Calculated properties

Crystal  Space group  System  Theory  Density of states within about 0.4 eV of the Fermi level [states/eV per atom]
MgLaPd2Zn  I-4m2  -  PBEsol  0.494
Sb₈Te₃  C2/m  -  r2SCAN+D3(BJ)  0.159
MnAl12  Im-3  Fe substituting for Mn, 1 in 4  HISS  0.208
Au₆Ag₅Ge  Immm  neutral Ag on the Au site (next to 6 Ag, 4 Au and 2 Ge), 36-atom cell  N12  0.299